Calculated properties

| Compound | Space group | System | Functional | Remark | Result |
|---|---|---|---|---|---|
| SbSeCl | - | Br_Cl in a sheet, 1/12 substitution | PBEsol | - | energy of substitution 0.17 eV |
| Y5NiSe4(001) surface | I4/m, tetragonal | thickness t = 11.4 Å | HSE06 | doubtful: it includes the strain energy of another functional's geometry | surface energy per unit area 0.64 J/m^2 |
| Zr3C(11-20) surface | R-3m, rhombohedral | thickness t = 4.9 Å | PBEsol | - | electronic DOS in a window of about ±0.2 eV centered on the Fermi energy 1.296 states/eV per atom |
| ScHf3N4 | Pm-3m, cubic | - | PBEsol | - | volume 11.3 Å³ per atom |
| V5Cr | P6_3/mmc, hexagonal | neutral Vac_V (16-fold site), vanadium-rich, 36 atoms/cell | PBEsol | - | energy of formation 5.22 eV |
| CdHg3Sn2Si2P8 | C2, monoclinic | - | HSE06 | doubtful: it includes the strain energy of another functional's geometry | excess enthalpy over a mechanical mixture of Ama2 Hg2SnSiP4 and Ama2 Cd2SnSiP4 1.020 meV atom⁻¹ |
| V4Pd | Fmmm, orthorhombic | - | PET-OMat-S (machine-learned potential) | - | lowest zone-centre optic mode frequency (negative when imaginary) 22.07 cm-1 |
| Ti6CuTe2 | P-62m, hexagonal | - | r2SCAN+SOC | - | electronic DOS in a window of about ±0.2 eV centered on the Fermi energy 0.591 states/eV per atom |